Calculated properties

SevenNet-l3i5 (machine-learned potential) predicts that Zn-site Al (site 5 of 5) in trigonal Mg3Zn5O8 (space group P3m1) (1 in every 15 substituted) has a substitution energy of -2.9 eV.